Computed values

Within HSE06 hybrid DFT, near-interfacial V_O defect containing 2 added F atoms, a-SiO2 on a-InGaZnO4 (1.6 Å into the amorphous SiO2 from interface 1) (remark: one site in one model; not checked against measurements) is found to have a passivation reaction energy referenced to F2 molecules, with the Fermi level at mid-gap of amorphous InGaZnO4 (negative = exothermic) of -4.72 eV and an energy change on passivating with 2 HF and liberating H2 (negative if exothermic), EF at mid-gap of amorphous InGaZnO4 of 1.09 eV.